Simulation summary

Formula, Space group, System, Method, Biaxial modulus in the linear elastic regime [GPa]
hexagonal elemental ruthenium (Ru), P63/mmc, "in biaxial tension in (11-20), equal strains in the plane, free along its normal", r2SCAN, 708